BaAgF5 [C2/c] by r²SCAN shifted to the HSE06 gap -> long-wavelength refractive index 1.76, high-frequency dielectric constant 3.11, index of refraction n for 589 nm light 1.85, double refraction at long wavelengths 0.374, birefringence value (Δn) at λ = 589 nm 0.492, direct-transition absorption onset at α = 1 × 10⁴ cm⁻¹ 3.14 eV
monoclinic Ca$_{3}$MnO$_{4}$ [C2/m, No. 12] by r²SCAN+U shifted to the HSE06 gap -> long-wavelength refractive index 1.88, high-frequency dielectric constant 3.53, index of refraction n for 589 nm light 1.91, double refraction at long wavelengths 0.006, birefringence value (Δn) at λ = 589 nm 0.007, Abbe number (ν$_{d}$) 39
K3IrO3 [P63/mmc] by r²SCAN shifted to the HSE06 gap -> long-wavelength refractive index 1.78, high-frequency dielectric constant 3.18, index of refraction n for 589 nm light 1.84, double refraction at long wavelengths 0.081, birefringence value (Δn) at λ = 589 nm 0.073, direct-transition absorption onset at α = 1 × 10⁴ cm⁻¹ 2.57 eV
triclinic Sr$_{6}$Co$_{3}$ScO$_{12}$ [P1, No. 1] by r²SCAN+U shifted to the HSE06 gap -> long-wavelength refractive index 2.06, high-frequency dielectric constant 4.25, index of refraction n for 589 nm light 2.14, double refraction at long wavelengths 0.168, birefringence value (Δn) at λ = 589 nm 0.218, Abbe number (ν$_{d}$) 16
sodalite-type Na$_{4}$Ga$_{3}$Ge$_{3}$O$_{12}$(BH$_{4}$) by r²SCAN shifted to the HSE06 gap -> long-wavelength refractive index 1.57, high-frequency dielectric constant 2.47, index of refraction n for 589 nm light 1.59, Abbe number (ν$_{d}$) 48, direct-transition absorption onset at α = 1 × 10⁴ cm⁻¹ 5.88 eV, calculated absorption onset relative to the band gap 0.31 eV
tetragonal Cs$_{4}$MnS$_{4}$ [P4$_{2}$/nmc, No. 137] by r²SCAN+rVV10 shifted to the HSE06 gap -> long-wavelength refractive index 2.13, high-frequency dielectric constant 4.55, index of refraction n for 589 nm light 2.19, double refraction at long wavelengths 0.154, birefringence value (Δn) at λ = 589 nm 0.550, direct-transition absorption onset at α = 1 × 10⁴ cm⁻¹ 1.08 eV
cubic Ag$_{2}$ZrTeO$_{6}$ [Fm$\bar{3}$m, No. 225] by r²SCAN shifted to the HSE06 gap -> long-wavelength refractive index 2.06, high-frequency dielectric constant 4.23, index of refraction n for 589 nm light 2.10, Abbe number (ν$_{d}$) 34, direct-transition absorption onset at α = 1 × 10⁴ cm⁻¹ 4.60 eV, calculated absorption onset relative to the band gap 1.21 eV
triclinic KIrH$_{2}$Cl$_{8}$ [P$\bar{1}$, No. 2] by r²SCAN+rVV10 shifted to the HSE06 gap -> long-wavelength refractive index 2.44, high-frequency dielectric constant 5.93, index of refraction n for 589 nm light 1.89, double refraction at long wavelengths 0.441, birefringence value (Δn) at λ = 589 nm 1.552, direct-transition absorption onset at α = 1 × 10⁴ cm⁻¹ 1.18 eV
hexagonal RbKS$_{2}$ [P$\bar{6}$2m, No. 189] by r²SCAN+rVV10 shifted to the HSE06 gap -> long-wavelength refractive index 1.78, high-frequency dielectric constant 3.18, index of refraction n for 589 nm light 1.83, double refraction at long wavelengths 0.231, birefringence value (Δn) at λ = 589 nm 0.258, Abbe number (ν$_{d}$) 22
thortveitite-type In2Ge2O7 [C2/m] by r²SCAN shifted to the HSE06 gap -> long-wavelength refractive index 1.82, high-frequency dielectric constant 3.30, index of refraction n for 589 nm light 1.85, double refraction at long wavelengths 0.048, birefringence value (Δn) at λ = 589 nm 0.051, Abbe number (ν$_{d}$) 36
cubic Rb$_{2}$PbMgCl$_{6}$ [Fm$\bar{3}$m, No. 225] by r²SCAN shifted to the HSE06 gap+SOC -> long-wavelength refractive index 1.77, high-frequency dielectric constant 3.15, index of refraction n for 589 nm light 1.82, Abbe number (ν$_{d}$) 25, direct-transition absorption onset at α = 1 × 10⁴ cm⁻¹ 4.62 eV, calculated absorption onset relative to the band gap 0.43 eV
tetragonal spinel NiCr$_{2}$O$_{4}$ by r²SCAN+U shifted to the HSE06 gap -> long-wavelength refractive index 2.14, high-frequency dielectric constant 4.60, index of refraction n for 589 nm light 2.21, double refraction at long wavelengths 0.040, birefringence value (Δn) at λ = 589 nm 0.054, Abbe number (ν$_{d}$) 22
inverse spinel NiAl$_{2}$O$_{4}$ [Imma, No. 74] by r²SCAN+U shifted to the HSE06 gap -> long-wavelength refractive index 1.80, high-frequency dielectric constant 3.23, index of refraction n for 589 nm light 1.82, double refraction at long wavelengths 0.008, birefringence value (Δn) at λ = 589 nm 0.008, Abbe number (ν$_{d}$) 54 [experiment: NiAl2O4 (Fd-3m): refractive index 1.875 (at 589 nm)]
rhombohedral K$_{2}$Na$_{2}$HgP$_{2}$ [R$\bar{3}$m, No. 166] by r²SCAN+rVV10 shifted to the HSE06 gap -> long-wavelength refractive index 2.33, high-frequency dielectric constant 5.43, index of refraction n for 589 nm light 2.72, double refraction at long wavelengths 0.682, birefringence value (Δn) at λ = 589 nm 1.095, direct-transition absorption onset at α = 1 × 10⁴ cm⁻¹ 2.10 eV
orthorhombic Ag$_{2}$MgScF$_{7}$ [Imm2, No. 44] by r²SCAN shifted to the HSE06 gap -> long-wavelength refractive index 1.55, high-frequency dielectric constant 2.40, index of refraction n for 589 nm light 1.56, double refraction at long wavelengths 0.006, birefringence value (Δn) at λ = 589 nm 0.005, Abbe number (ν$_{d}$) 62
triclinic C$_{9}$H$_{10}$N$_{4}$O$_{2}$ [P$\bar{1}$, No. 2] by r²SCAN+rVV10 shifted to the HSE06 gap -> long-wavelength refractive index 1.85, high-frequency dielectric constant 3.44, index of refraction n for 589 nm light 1.97, double refraction at long wavelengths 0.622, birefringence value (Δn) at λ = 589 nm 0.830, direct-transition absorption onset at α = 1 × 10⁴ cm⁻¹ 3.08 eV
tetragonal CrVMoO$_{6}$ [P4$_{2}$nm, No. 102] by r²SCAN+U shifted to the HSE06 gap -> long-wavelength refractive index 2.93, high-frequency dielectric constant 8.58, index of refraction n for 589 nm light 3.76, double refraction at long wavelengths 0.016, birefringence value (Δn) at λ = 589 nm 0.883, direct-transition absorption onset at α = 1 × 10⁴ cm⁻¹ 1.19 eV
monoclinic C$_{15}$H$_{12}$Cl$_{2}$N$_{2}$O$_{3}$ [Cc, No. 9] by r²SCAN+rVV10 shifted to the HSE06 gap -> long-wavelength refractive index 1.88, high-frequency dielectric constant 3.53, index of refraction n for 589 nm light 1.98, double refraction at long wavelengths 0.529, birefringence value (Δn) at λ = 589 nm 0.668, Abbe number (ν$_{d}$) 9.5
tetragonal Sr$_{2}$Cu$_{3}$O$_{4}$Cl$_{2}$ [I4/mmm, No. 139] by r²SCAN shifted to the HSE06 gap -> long-wavelength refractive index 1.97, high-frequency dielectric constant 3.88, index of refraction n for 589 nm light 2.07, double refraction at long wavelengths 0.372, birefringence value (Δn) at λ = 589 nm 0.484, direct-transition absorption onset at α = 1 × 10⁴ cm⁻¹ 3.59 eV
triclinic C$_{24}$H$_{22}$CuN$_{4}$O$_{4}$ [P$\bar{1}$, No. 2] by r²SCAN+rVV10 shifted to the HSE06 gap -> long-wavelength refractive index 1.77, high-frequency dielectric constant 3.13, index of refraction n for 589 nm light 1.81, double refraction at long wavelengths 0.439, birefringence value (Δn) at λ = 589 nm 0.493, Abbe number (ν$_{d}$) 25
C14H19CrNO2S2 [P-1] by r²SCAN+rVV10 shifted to the HSE06 gap -> long-wavelength refractive index 1.84, high-frequency dielectric constant 3.40, index of refraction n for 589 nm light 1.90, double refraction at long wavelengths 0.077, birefringence value (Δn) at λ = 589 nm 0.096, Abbe number (ν$_{d}$) 22
monoclinic Rb$_{2}$Cu$_{2}$NiF$_{6}$ [C2/m, No. 12] by r²SCAN+U shifted to the HSE06 gap -> long-wavelength refractive index 1.61, high-frequency dielectric constant 2.60, index of refraction n for 589 nm light 1.64, double refraction at long wavelengths 0.120, birefringence value (Δn) at λ = 589 nm 0.145, Abbe number (ν$_{d}$) 26
MgAsSe3 [R-3] by r²SCAN+rVV10 shifted to the HSE06 gap -> long-wavelength refractive index 2.70, high-frequency dielectric constant 7.29, index of refraction n for 589 nm light 3.02, double refraction at long wavelengths 0.437, birefringence value (Δn) at λ = 589 nm 0.530, direct-transition absorption onset at α = 1 × 10⁴ cm⁻¹ 2.59 eV
CaSc2Se4 [P2/m] by r²SCAN+rVV10 shifted to the HSE06 gap -> long-wavelength refractive index 2.61, high-frequency dielectric constant 6.81, index of refraction n for 589 nm light 2.91, double refraction at long wavelengths 0.200, birefringence value (Δn) at λ = 589 nm 0.365, direct-transition absorption onset at α = 1 × 10⁴ cm⁻¹ 2.64 eV